Simulation summary

According to r2SCAN+rVV10, non-polar orthorhombic (Pbcn) HfO2 with Y on 12.5% of the cation sites, Ti on 6.25% of the cation sites and compensating vacancies on 3.12% of the O sites (stress-free, one quasi-random Hf26Y4Ti2O62 cell) has an average Bader charge of Y of 2.27 e, an average Bader charge of Hf of 2.72 e, an average Bader charge of Ti of 2.33 e and an average Bader charge of O of -1.36 e.

At the r2SCAN+rVV10 level, Y,Cl-codoped monoclinic ZrO2 (P21/c) with Y on 6.25% of cation sites and Cl on 3.12% of anion sites (0 GPa, Zr30Y2O62Cl2 quasirandom supercell, single configuration) shows an average Bader charge of Y of 2.24 e, an average Bader charge of Zr of 2.67 e, an average Bader charge of O of -1.34 e and an average Bader charge of Cl of -0.71 e.